DFT results

Q: What does LDA give for BeZn₃Se₄ (P4̄3m, #215) (+3% uniaxial strain parallel to [001])?
A: The directional harmonic mean hole mass ⟨1/mh*⟩⁻¹ is 0.285 m_0.

Task: estimate the r²SCAN result for Na2NbVS4 (P-6m2) (remark: doubtful: the gap is so narrow that the bands may be inverted).
Answer: directional harmonic mean hole mass ⟨1/mh*⟩⁻¹ 0.894 m_0

Q: What does mBJ give for stannite-type Cu₂CdSiTe₄?
A: The directional harmonic mean hole mass ⟨1/mh*⟩⁻¹ is 0.324 m_0.

Q: What does HLE17 give for monoclinic ZrO₂ (P2₁/c, #14) (strained +4.5% in shear between [100] and [010]) (remark: doubtful)?
A: The directional harmonic mean hole mass ⟨1/mh*⟩⁻¹ is 2.488 m_0.

Task: estimate the WC result for Sr₄PbSnS₆ (C2/m, #12).
Answer: directional harmonic mean hole mass ⟨1/mh*⟩⁻¹ 0.434 m_0

Task: estimate the LDA result for C₄H₈N₃O₄P (P1, #1).
Answer: directional harmonic mean hole mass ⟨1/mh*⟩⁻¹ 4.905 m_0

Task: estimate the r²SCAN result for Pb₄ZnS₄Te (I4/m, #87).
Answer: directional harmonic mean hole mass ⟨1/mh*⟩⁻¹ 0.410 m_0

Task: estimate the rVV10 result for C6H6O4 (P21) (remark: doubtful).
Answer: directional harmonic mean hole mass ⟨1/mh*⟩⁻¹ 3.717 m_0

Task: estimate the LDA result for C₄H₁₂Si (Pnma, #62) (pressurized to 2 GPa).
Answer: directional harmonic mean hole mass ⟨1/mh*⟩⁻¹ 1.571 m_0

Q: What does r2SCAN+D3(BJ) give for C₂As₂F₁₂N₂Te₄ (P2₁/c, #14) (pressurized to 1 GPa) (remark: doubtful)?
A: The directional harmonic mean hole mass ⟨1/mh*⟩⁻¹ is 3.312 m_0.

Q: What does r²SCAN give for Ca2BiInS5 (Cmc21)?
A: The directional harmonic mean hole mass ⟨1/mh*⟩⁻¹ is 0.617 m_0.

Q: What does LDA give for KGaBr6 (P1) (-2% uniaxial strain along [001]) (remark: doubtful)?
A: The directional harmonic mean hole mass ⟨1/mh*⟩⁻¹ is 2.836 m_0.

Task: estimate the PBEsol+U result for LiAlS2 (R-3m) (remark: doubtful).
Answer: directional harmonic mean hole mass ⟨1/mh*⟩⁻¹ 0.762 m_0

Task: estimate the BEEF-vdW result for Cs₂BaZn₂Se₄ (C2/m, #12) (remark: doubtful).
Answer: directional harmonic mean hole mass ⟨1/mh*⟩⁻¹ 1.056 m_0

Q: What does PBEsol give for Na₂MgTiS₄ (I4̄2m, #121)?
A: The directional harmonic mean hole mass ⟨1/mh*⟩⁻¹ is 0.858 m_0, the G_VRH is 10.02 GPa, the Young's modulus (Voigt–Reuss–Hill average) is 27.37 GPa, the elastic stiffness coefficient c11 is 47.28 GPa and the elastic stiffness coefficient c12 is 24.99 GPa.

Task: estimate the LDA result for Rb₂CaMgSb₂ (P4̄m2, #115) (remark: doubtful).
Answer: directional harmonic mean hole mass ⟨1/mh*⟩⁻¹ 0.807 m_0

Q: What does GFN1-xTB (tight binding) give for PbGeSi₄N₈ (I4̄, #82) (strained +1.5% in shear between [100] and [001]) (remark: doubtful)?
A: The directional harmonic mean hole mass ⟨1/mh*⟩⁻¹ is 1.937 m_0.

Q: What does rev-vdW-DF2 give for GaBN₂ (P6̄m2, #187) (pressurized to 3 GPa) (remark: doubtful)?
A: The directional harmonic mean hole mass ⟨1/mh*⟩⁻¹ is 0.519 m_0.

Q: What does r²SCAN give for ordered Cd₀.₁₂₅Mg₀.₈₇₅S₀.₇₅Se₀.₂₅ (P3m1, #156)?
A: The directional harmonic mean hole mass ⟨1/mh*⟩⁻¹ is 0.699 m_0, the G_VRH is 19.81 GPa, the Young's modulus (Voigt–Reuss–Hill average) is 53.34 GPa, the elastic stiffness coefficient c11 is 86.21 GPa and the elastic stiffness coefficient c12 is 48.41 GPa.

Q: What does r2SCAN+D3(BJ) give for C₁₀H₈As₃O₆V (C2, #5) (remark: doubtful)?
A: The directional harmonic mean hole mass ⟨1/mh*⟩⁻¹ is 4.302 m_0.

Q: What does HLE17 give for Ne (Fm-3m) (remark: doubtful: the result may owe much to the strain of another method's geometry)?
A: The directional harmonic mean hole mass ⟨1/mh*⟩⁻¹ is 7.566 m_0.

Task: estimate the mTASK result for Ca₆W₂N₆O (R3̄, #148).
Answer: directional harmonic mean hole mass ⟨1/mh*⟩⁻¹ 1.157 m_0 and median of the energy distribution of optical transitions 7.031 eV

Task: estimate the mBJ result for Sc₂Se₂Te (Immm, #71) (ε_biax = +0.5% in the (001) plane).
Answer: directional harmonic mean hole mass ⟨1/mh*⟩⁻¹ 0.295 m_0

Q: What does r²SCAN give for Pb₂CaB₆O₁₂ (R3̄, #148)?
A: The directional harmonic mean hole mass ⟨1/mh*⟩⁻¹ is 1.581 m_0 and the median of the energy distribution of optical transitions is 9.343 eV.